With HISS, we obtain for substitutional Br on the Se site (8-fold site) in Pd3Se2 in Cmcm (1 in 12) an electronic density of states near the Fermi level (within about 0.4 eV) of 0.410 states/eV per atom. With OFR2, we obtain for Fr2AgF6 in Fm-3m (remark: doubtful: a missing or small moment may come from starting with too little spin, or none) an electronic density of states near the Fermi level (within about 0.4 eV) of 0.611 states/eV per atom.